At the optB86b-vdW level, rhombohedral NbSSe (R3m) shows a N(E) within ~0.2 eV of EF of 1.001 states/eV per atom.
According to hybrid DFT (HSE06), BaNbS3 (Pm-3m) has an atomic volume of 22.8 Å3/atom.
At the hybrid DFT (HSE06) level, rhombohedral NiNb7 (R-3m) (ε_[11-20] = +1%, uniaxial) shows a N(E) within ~0.4 eV of EF of 0.734 states/eV per atom, a strain energy per atom of 0.763 meV/atom and a longitudinal stress in uniaxial tension (+) or compression (−) of 1.526 GPa.
According to DFT (r2SCAN), monoclinic SnGeSi4N8 (Pm) (ε_[100] = -0.5%, uniaxial) has a lattice parameter along the a axis of 7.784 angstrom, a unit-cell edge length b of 3.015 angstrom, a unit-cell parameter c of 7.911 angstrom, a mass density of 4.255 g cm⁻³, an average distance from each atom to its closest neighbor of 1.757 angstrom and a shortest Sn–neighbor distance in the first coordination shell of 1.942 angstrom.
At the MACE-MPA-0 (machine-learned potential) level, Li2GeSe3 (Cm) shows a polycrystalline shear modulus in the Voigt-Reuss-Hill approximation of 8.60 GPa, a Hill-averaged Young's modulus of 22.60 GPa, a Poisson's ratio νH in the Hill approximation of 0.314, a speed of sound (longitudinal, polycrystalline) of 2.956 km s⁻¹, a vt (polycrystal) of 1.540 km s⁻¹ and a Debye characteristic temperature from elastic data of 176.2 K.
According to PET-OMat-S (machine-learned potential), Co3Ga2Ge2 (R-3m) has a softest optical mode frequency at q = 0 (negative if unstable) of 112.1 cm-1.
At the DFT (r2SCAN) level, hcp Ni (P63/mmc) shows a magnetic moment of 0.70 μ_B/atom. In the lab, Ni (fcc, Fm-3m) shows a saturation moment per atom of 0.6 μB.
At the DFT-PBEsol level, tetragonal PbAgSeF (P4/nmm) (+2% (001) biaxial strain, out-of-plane dimension fixed) (remark: doubtful: two programs disagree under PBEsol) shows an electron effective mass m* of 0.72 m_e.
According to PET-OMAD-S (machine-learned potential), trigonal Al2TeO6 (P-31m) (+1.5% (11-20) biaxial strain) has a strain energy per atom of 5.627 meV/atom and an average in-plane normal stress (+ tensile, − compressive) of 6.110 GPa.
According to DFT-PBEsol, orthorhombic PtSnO4 (Cmmm) has an E_f of -1.12 eV atom⁻¹.
According to DFT-PBEsol, triclinic KHCO3 (P-1) has an atomic volume of 12.6 Å3/atom.
According to DFT-PBEsol, monoclinic NiPdCoFe (P2/m) has an atomic volume of 11.8 Å3/atom.